Simulation summary

GGA-PBE predicts that anatase-type ZrO2 has a formation enthalpy of -3.5 eV/atom. When ZrO2 (phase not stated) is measured, the formation enthalpy is -1080 kJ/mol, or -3.731 eV/atom (298 K). GGA-PBEsol gives Rb3BrI2 [P4/mmm] a formation enthalpy of -1.7 eV/atom.